Calculated properties

CoNi$_3$Si$_4$ (space group P2$_1$/m), bromine interstitial
functional: r²SCAN
remark: with the framework broken
E$_{bind}$ (single Br interstitial): -5.68 eV